Compound, Space group, System, Theory, Remark, Result
IrSi, Pnma, Si vacancy, RPBE, "the same calculation in r2SCAN missed its lab check on diffusion in compounds; the perfect crystal would probably distort at 0 K; a lower path may exist; the crystal distorts easily, so it may depend on the cell; may not be converged with the cell's size", "Ea for diffusion ∥ a, including the formation energy, stoichiometric material at 300 °C 3.16 eV; Q∥c (formation plus migration), stoichiometric crystal at 300 °C 3.16 eV"
cubic NiSi2 (nickel disilicide), Fm-3m, V_Ni-V_Si divacancy, r²SCAN, this method missed its lab check on diffusion in compounds; which defect holds an off-stoichiometry is unsure, "diffusion activation energy Q, E_f + Em, stoichiometric composition at 300 °C 2.92 eV"
Ca vacancy defect on the CrB-type CaSi(001) surface terminated by both Ca and Si atoms, -, ideal bulk-truncated surface, RPBE, the same calculation in r2SCAN missed its lab check on pure metals' adatoms; its lowest form is Si vacancy plus Si on Ca's site; a lower path may exist; may not be converged with the cell's size; this ideal face wouldn't be stable in equilibrium, "activation energy Q for diffusion transverse to [100], formation plus migration, at exact stoichiometry and 300 °C 3.08 eV"
cubic IrAl, Pm-3m, missing Al atom (v_Al), PBEsol, the same calculation in r2SCAN missed its lab check on diffusion in compounds; pairs of vacancies form at almost no cost in this crystal, "diffusion activation energy Q, E_f + Em, stoichiometric composition at 300 °C 2.55 eV"